Calculated properties

Q: What does PBE give for TiAl (Amm2)?
A: The volume is 16.4 Å³/atom.

Q: What does RPBE give for the (111) surface of W (Im-3m) (4.6 Å film) (remark: doubtful)?
A: The density of states at the Fermi level is 0.602 states/eV per atom.